DFT results

AuTlS₂ (space group No. 14)
functional: an optimally tuned hybrid (PBE-based)
tuned amount of Fock exchange in the short range: 20.4 %
spread of the WF selected for tuning: 2.49 Å²

ReFeO₄ (space group No. 2)
functional: r²SCAN
V/N: 11.2 Å3/atom